According to RPBE, ScTaNb2Re2 (Imm2) (remark: doubtful: it includes the strain energy of another functional's geometry) has an energy relative to the composition-weighted average of ScNb3Re2 and ScTa3Re2 in their Cm forms of 11.43 meV per atom.